Computed values

r2SCAN meta-GGA gives Ca1 Ge2 Ir1 Mn1(100) surface (space group I-4m2) (slab thickness = 6.0 Å) a magnetic moment per atom of 0.7 μB per atom.

v2-sregTM gives Ba1 Pd1 Si3 (space group I4mm) a density of electronic states g(E) within roughly 0.4 eV on either side of the Fermi level of 0.341 states/eV per atom.

MS0 gives a Co dopant on a Rh site in Pt1 Rh1 V6 (space group Pm-3) (1/4 substitution) (remark: doubtful: it includes the strain energy of another functional's geometry) a ΔE<sub>sub</sub> of 0.9 eV.

DFT (PBEsol) gives In1 Ti1 V1 (space group I4mm) a density of electronic states g(E) within roughly 0.4 eV on either side of the Fermi level of 1.160 states/eV per atom, a spin polarization near E<sub>F</sub> of -3.71 %, a shear modulus (VRH average) of 60.50 GPa, a modulus of elasticity (Hill average) of 156.4 GPa, a largest local spin magnetic moment μ<sub>spin</sub> of 0.655 μ_B and a ΔH<sub>mix</sub> relative to V<sub>2</sub>In (I4/mmm) and Ti<sub>2</sub>In (I4/mmm) of 53.35 meV atom⁻¹.